Calculated properties

At the r²SCAN shifted to the HSE06 gap level, monoclinic Na$_2$SeO$_3$ (space group P2$_1$/c, monoclinic) shows a direct optical absorption onset E$_{onset}$ at 1 μm⁻¹ of 5.76 eV, a calculated energy difference ΔE (absorption onset minus band gap) of 0.05 eV, a direct optical absorption onset E$_{onset}$ at 10 μm⁻¹ of 6.01 eV, an absorption coefficient at 589 nm from direct transitions of 0.00 per μm and a η$_{max}$ of an ideal 0.5 μm thick solar cell (direct transitions only) of 0.0 %. According to r²SCAN, the praseodymium cobalt boride PrCo12B6 (space group R-3m) has a G-modulus of 122 GPa, a modulus of elasticity in tension of 307 GPa, a transverse contraction ratio of 0.26, a ρ of 8.03 g/cm3, an inverse volume compressibility of 212 GPa and a universal anisotropy index A^U of 0.14. According to r²SCAN+U+rVV10, trigonal RbMnPuBr$_6$ (space group P$\bar{3}$1c, trigonal) has an absolute value of the spin moment μ$_S$ at the Mn site (SOC included) of 4.56 μB and an absolute value of the spin moment μ$_S$ at the Pu site (SOC included) of 4.63 μB. According to r²SCAN+rVV10 shifted to the HSE06 gap, orthorhombic C$_4$H$_7$ClN$_2$Na$_2$O$_4$S (space group Imma, orthorhombic) has a direct optical absorption onset E$_{onset}$ at 1 μm⁻¹ of 3.85 eV, a calculated energy difference ΔE (absorption onset minus band gap) of 0.00 eV, a direct optical absorption onset E$_{onset}$ at 10 μm⁻¹ of 3.87 eV, an absorption coefficient at 589 nm from direct transitions of 0.00 per μm and a η$_{max}$ of an ideal 0.5 μm thick solar cell (direct transitions only) of 0.2 %.